formula, space group, system, theory, remark, highest optical phonon frequency at Γ [1/cm]
SrAl2C2, P-3m1, -1% biaxial strain in the (0001) plane, r2SCAN meta-GGA, without LO-TO splitting, 583
LaY2In, P4/mmm, -, DFT (PBEsol), without LO-TO splitting, 145
TiSn, P63/mmc, -, PET-OMat-S (machine-learned potential), without LO-TO splitting, 261
titanium(II) sulfide, P-6m2, +2.25% shear strain between [1-100] and [0001], HSE06 hybrid DFT, without LO-TO splitting, 403
Pb2HfTiO6, Imm2, at 8 GPa, SevenNet-l3i5+D3(BJ) (machine-learned potential), without LO-TO splitting, 830
Hf2ScN, P63/mmc, +2.4% uniaxial strain along [11-20], DFT (PBEsol), without LO-TO splitting, 508
MgInNO, Pmc21, -, MACE-MPA-0 (machine-learned potential), without LO-TO splitting, 538
Fr2CsBiH2F4, I4/mmm, -, HSE06 hybrid DFT, without LO-TO splitting, 1238